{"compound": "Hf4N", "space_group": "Cmmm", "method": "DFT-PBEsol", "remark": "without LO-TO splitting", "highest Γ-point phonon frequency [cm⁻¹]": 544}
{"compound": "HfRuCoZn", "space_group": "F-43m", "method": "MACE-MPA-0 (machine-learned potential)", "remark": "without LO-TO splitting", "highest Γ-point phonon frequency [cm⁻¹]": 197}
{"compound": "MgMoN2", "space_group": "P63/mmc", "system": "+2% uniaxial strain along [0001], other dimensions held", "method": "AM05", "remark": "without LO-TO splitting", "highest Γ-point phonon frequency [cm⁻¹]": 764}
{"compound": "Ba2Bi3PZn4", "space_group": "C222", "system": "+3% biaxial strain in the (001) plane, other dimensions held", "method": "DFT-PBEsol", "remark": "without LO-TO splitting", "highest Γ-point phonon frequency [cm⁻¹]": 181}